First-principles data

Formula, Symmetry, Functional, Remark, Formation enthalpy [eV atom⁻¹]
Na2HI, No. 123, PET-MAD-S 1.6+D3(BJ) (machine-learned potential), -, -0.78
TaTe2, No. 194, rev-vdW-DF2, -, -0.30
TaNb2W4Cr, No. 166, PBEsol, -, 0.00
Ga4AlB3As8, No. 25, r²SCAN+D4, doubtful: it includes the strain energy of another functional's geometry, -0.17
Y2Mn3RuSi4, No. 115, r²SCAN, -, -0.73
LiLa2AuO2S2, No. 115, PBEsol+D3, -, -2.45
Ru4Al5Ge, Cmmm, rMS-RPBEl, -, -0.65
MgSbS2I, No. 12, HSE06, -, -0.81
HfMnPtRh, F-43m, PBEsol, -, -0.61
SrLa4Mg, No. 123, MACE-MPA-0 (machine-learned potential), -, 0.00
Mn3Ga4, Immm, PET-OMat-S (machine-learned potential), -, 0.00
CaLaAuCu, No. 216, PET-OMAD-S (machine-learned potential), -, -0.46